Computed values

trigonal Al2Fe7 (P-3m1) (under an applied pressure of 9 GPa) was studied in CHGNet 0.3.0 (machine-learned potential) (remark: without LO-TO splitting), where its highest-frequency Γ mode without LO–TO splitting equals 336 cm-1.